{"formula": "interstitial O near the interface of amorphous HfO2 on amorphous In2O3", "case": "1.0 Å into the amorphous In2O3 from interface 1, bonded to 1 Hf + 2 In at charge +2, bonded to 2 Hf + 2 In at charge -2", "xc": "HISS", "remark": "one site in one model; a metastable level in HSE06; the defect moves or rebonds away from this site; not converged with the cell's size; the same calculation in HSE06 missed its lab check", "+1/0 CTL referenced to the VBM of amorphous In₂O₃ [eV]": 1.10}